First-principles data

PET-OMat-S (machine-learned potential) predicts that MoV3C4 (space group Pmm2) has a compression modulus of 205 GPa.